Within r2SCAN, Sr3MgIn2 (Cmmm) is found to have a product of resistivity and electron mean free path along the least favourable axis of 17.1 ×10⁻¹⁶ Ω m².
Within r2SCAN, YCu4Ga8 (I4/mmm) is found to have a product of resistivity and electron mean free path along the least favourable axis of 14.2 ×10⁻¹⁶ Ω m².
Within r2SCAN, Cu$_2$Si (Cm) is found to have a product of resistivity and electron mean free path along the least favourable axis of 13.4 ×10⁻¹⁶ Ω m².
LaHfZrN$_3$ (P2$_1$/m) was studied in r2SCAN, where its product of resistivity and electron mean free path along the least favourable axis equals 33.7 ×10⁻¹⁶ Ω m².